crystal	space group	system	method	surface energy averaged over both terminations [J m-2]	mean direction-averaged surface stress (tensile positive) [N/m]
SSc₆Se₂(0 0 1) surface	P2₁/c	terminated by a half-occupied layer of Se, with Sc beneath	r2SCAN meta-GGA	1.13	0.6